Simulation summary

When the aqueous-phase oxidation of Si(OH)3-SiH3 (a model cluster for silicon) by HO2⁻ at the Si-Si bond (4 additional explicit water molecules, 1 M etchant, stepwise oxidation) is calculated with ωB97M-V/SMD//B3LYP-D4 (remark: this method missed its lab check), the ΔG‡(25 °C, largest rise from reactants or any earlier minimum) is 42.0 kJ/mol, the log10(k_Eyring/s⁻¹) per bond at 25 °C with 1 mol/L etchant is 5.4 and the log_10 of the second-order transition-state theory rate constant per bond in M⁻¹ s⁻¹ (25 °C, dilute limit) is 8.2.

We ran DLPNO-CCSD(T)/CBS//B3LYP-D4 plus ωB97M-V/SMD solvation on the aqueous Si(OH)F2-OSiH3 + F⁻ reaction (Si–O cleavage, SiO2 cluster model) (2 extra explicit H2O, [etchant] = 1 M, associative alternative to the lowest pathway found) (remark: this method missed its lab check) and found that its ΔG‡(25 °C, largest rise from reactants or any earlier minimum) is 87.7 kJ/mol.

We ran ωB97M-V/C-PCM//B3LYP-D4 on the aqueous cleavage of the Si-H bond of Si-H on the dimer of a nine-atom cage cut from Si(100) and capped with H (a cluster model of silicon) by HF2⁻ (3 further explicit waters, etchant at 1 mol/L, an alternative to the lowest path found, direct path with no adduct) (remark: this method missed its lab check) and found that its ΔG‡(25 °C, largest rise from reactants or any earlier minimum) is 130.0 kJ/mol.

We ran ωB97M-V/SMD//B3LYP-D4 on HF2⁻ attack with Si–N bond breaking at the SiF2-NH site of a SiF2NH(SiH2NH)2 ring cluster representing silicon nitride in aqueous medium (3 additional explicit H₂O, etchant at 1 mol L⁻¹, associative reaction path) (remark: this method missed its lab check; ωB97M-V's Si-N barriers are far below those from measured etch rates) and found that its ΔG‡(25 °C, largest rise from reactants or any earlier minimum) is 58.9 kJ/mol, its log10(k_Eyring/s⁻¹) per bond at 25 °C with 1 mol/L etchant is 2.5 and its log_10 of the second-order transition-state theory rate constant per bond in M⁻¹ s⁻¹ (25 °C, dilute limit) is 2.5.